DFT results

crystal & symmetry & system & method & number of surviving C vacancies & number of surviving Si vacancies & number of displaced atoms remaining (interstitial, off-site or antisite) & number of replacement atoms (excluding antisites) & final PKA displacement [Å] \\
\hline
SiC & P63mc & recoiling Si atom, 4H polytype, on one of the polytype's inequivalent sites, bonded to 4 C, 192-atom cell at 0 K, kicked about 3° off [11-20], 37° from pointing at a bonded neighbour, on a line that passes 0.2 Å from the Si atom 3.1 Å ahead, one trajectory after a recoil of 56.3 eV & r2SCAN molecular dynamics & 1 & 0.00 & 2 & 0.00 & 0.1 \\